DFT results

Compound, Symmetry, Functional, HSE06 density-of-states hole mass mdh [m0]
GaAl3As4, P-43m, "HSE06 with spin-orbit coupling where it matters, at 300 K", 0.85
InGa3N4, Pmn21, "HSE06 with spin-orbit coupling where it matters, at 300 K", 1.55
AgCdInSe3, Cm, "HSE06 with spin-orbit coupling where it matters, at 300 K", 1.19
Hg2GeSiP4, I-4, "HSE06 with spin-orbit coupling where it matters, at 300 K", 0.38
AuScS2, R-3m, "HSE06 with spin-orbit coupling where it matters, at 300 K", 0.44
AgCdInS3, Cm, "HSE06 with spin-orbit coupling where it matters, at 300 K", 2.68
Cd3ZnSe4, P-43m, "HSE06 with spin-orbit coupling where it matters, at 300 K", 1.16
Pb2TeSe, R-3m, "HSE06 with spin-orbit coupling where it matters, at 300 K", 0.13